{"formula": "InSb (indium(III) antimonide)", "sg": "F-43m", "case": "shear displacement of 1/2[1-10] across the (111) slip plane, glide set", "xc": "HSE06 on r2SCAN geometries", "remark": "not checked against measurements; the cell has little or no gap", "unstable stacking fault energy (also relaxed sideways) [mJ/m²]": 928}
{"formula": "InGaZnO4 (indium gallium zinc oxide)", "sg": "P2/m", "case": "fluorine–nitrogen complex (FO–NO), Ga and Zn ordered in rows, charge +1, spin 1/2, on the O site with 2 Ga and 2 Zn at a mean 2.03 Å and the O site with 3 In and 1 Zn at a mean 2.12 Å, about Cs symmetry, nucleus: Ga with 4 O at 1.87 to 2.21 Å and 1 N at 1.92 Å, 1.92 Å from the atom with the most spin, mean of 2 alike", "xc": "HSE06", "quadrupole coupling eQVzz/h of ⁶⁹Ga [MHz]": 22.3, "field-gradient asymmetry η": 0.76, "net spin on the atom (in its Voronoi cell) [electrons]": -0.007, "net s spin on the atom (in its PAW sphere) [electrons]": -0.007, "net p spin on the atom (in its PAW sphere) [electrons]": -0.009, "net d spin on the atom (in its PAW sphere) [electrons]": 0.004}
{"formula": "sinoite (disilicon dinitride oxide)", "case": "boron–oxygen complex (BSi–ON), charge 0, atom: O with 2 Si at 1.64 to 1.65 Å, part of the defect", "xc": "r2SCAN ΔSCF", "remark": "such values missed their lab check", "core-level O 1s binding-energy shift (relative to the perfect crystal) [eV]": 0.37, "initial-state part of the O 1s shift (relative to the perfect crystal) [eV]": 0.36, "final-state (screening) part of the O 1s shift (relative to the perfect crystal) [eV]": 0.01}
{"formula": "Hf0.5Zr0.5O2:Gd (6.25 cat%) in the monoclinic P21/c phase with compensating V_O on 1.56% of sites", "case": "coherent with the (001) plane of the polar phase at +2% biaxial strain, in its own most stable orientation, one SQS supercell (Hf15Zr15Gd2O63)", "xc": "r2SCAN+rVV10", "volume per cation site [Å³]": 35.34, "mean in-plane stress (positive if tensile) [GPa]": -0.1}
{"formula": "TaAs (tantalum monoarsenide)", "sg": "I41md", "case": "unsupported (112) film with a thickness of 1.12 nm, made, 10 atomic layers thick, inequivalent surfaces, Ta termination on top", "xc": "PBEsol + non-self-consistent spin-orbit coupling on rescaled r2SCAN geometries", "remark": "functionals differ widely on its moments", "density of states at the Fermi level [states/(eV atom)]": 0.706}
{"formula": "α-cristobalite SiO2(101) surface with a single-silanol density of 4.9 nm⁻²", "case": "reaction O-H* + Si2Cl6 → O-Si(SiCl3)Cl2* + HCl (first ligand exchange; SiCl3 = trichlorosilyl), lateral cell area of 1.63 nm²", "xc": "r2SCAN+rVV10", "remark": "this method missed its lab check on barriers", "activation barrier (from the adsorbed state) [eV]": 0.73, "transition-state energy (relative to the separated reactants) [eV]": 0.13, "reverse barrier (from the adsorbed products) [eV]": 0.89, "overall barrier (largest rise from any state to a later one, desorption included) [eV]": 0.73}
{"formula": "polar Pca2₁ phase of Hf0.5Zr0.5O2 with 3.12 cat.% Mg and compensating vacancies on 1.56% of O sites", "case": "stress-free, one SQS (Zr16Hf15MgO63), homogeneous switching, polar layers become spacers and spacers become polar", "xc": "LDA", "remark": "not checked against measurements", "energy of the reversed state relative to the start, with the dopants left in place [meV per formula unit]": 20.4, "spontaneous polarization (half the charge switched along c) [μC/cm²]": 52.9}
{"formula": "bare (110) face of molybdenum", "case": "Mo(CO)6 adsorbed on a full inhibitor layer of C6H6 (bound by C6H6 → C6H5* + ½ H2; 2.6 per nm²), 1.54 nm² supercell, gas pressure 10 Pa", "xc": "transition-state theory on rev-vdW-DF2//r2SCAN+rVV10", "remark": "not checked against measurements; it binds more strongly between the inhibitors; with estimated vibrations", "log10 of the equilibrium fractional coverage by the intact molecule, ignoring reactions (250 °C)": -9.1}
{"formula": "CO2 adsorbed on amorphous Al2O3 with 7.2 F per nm²", "case": "coverage 0.90 per nm², intact", "xc": "RPBE-D3//r2SCAN+rVV10", "remark": "not checked against measurements; one small patch, and a learned potential made the glass; the surface is metastable, as it has a lower form", "adsorption energy (negative if bound) [eV]": -0.37}
{"formula": "P at a (11-21)[1-100] STGB in hcp Ru", "case": "substitutional at Ru site, 1.19 solute atoms/nm²", "xc": "r2SCAN + Landauer transport", "remark": "this method missed its lab check on pure metals' clean boundaries; may not be converged", "specific resistance added to the clean boundary's [fΩ m²]": 0.107, "specific resistance [fΩ m²]": 0.503, "mean electron reflection probability [%]": 44.1, "Landauer conductance per area [×10¹⁵ S/m²]": 0.8757}
{"formula": "an isolated pair of neutral Ni and Pt atoms", "case": "lowest electronic state found, relative to the separate atoms", "xc": "scalar-relativistic LDA", "remark": "not checked against measurements; lacks spin-orbit coupling, which matters here", "interaction energy (1.6 Å apart) [eV]": 3.236, "interaction energy (1.8 Å apart) [eV]": -2.419, "interaction energy (2 Å apart) [eV]": -4.270}
{"formula": "wurtzite GaN", "sg": "P63mc", "case": "Na on Ga's site, charge +1, spin 3/2, about C3v symmetry, nucleus: Ga with 4 N at 1.91 to 1.96 Å, 3.35 Å from the atom with the most spin, mean of 3 alike", "xc": "DD-PBE0 on HSE06 geometries", "quadrupole coupling eQVzz/h of ⁶⁹Ga [MHz]": -9.95, "net spin on the atom (in its Voronoi cell) [electrons]": -0.003}